First-principles data

1. Co2SiGe2 (No. 164), lattice parameters set to Co2GaGe2 values: HSE computed band gap 0.0 eV
2. LaAgGa6 (P4/mmm): r2SCAN+SOC computed band gap 0.0 eV
3. Ta2Nb2CN2 (No. 44): PBEsol+DMFT computed band gap 0.0 eV
4. Ga3Ru (No. 136): HISS computed band gap 0.9 eV
5. Sn2MgS3 (No. 71): B1WC computed band gap 0.5 eV
6. Al4V4Nb3Ta (No. 25): r2SCAN+SOC computed band gap 0.0 eV
7. GaZn2Nb (No. 123): LDA computed band gap 0.0 eV
8. Si (No. 11), at a pressure of 8 GPa: HSE computed band gap 0.7 eV; vs expt.: Si (phase not stated) at ambient pressure: band gap = 1.1 eV (indirect, bulk)